Computed values

regular Ge-Ge bond plus F near the GeO₂-on-Ge(001) interface, Ge side of interface 1, d = 1.1 Å by HISS (remark: one site in one model; a metastable level in HSE06; the same calculation in HSE06 missed its lab check) => transition level above valence band of Ge (+1/0) 0.73 eV, transition level above valence band of Ge (0/-1) 0.32 eV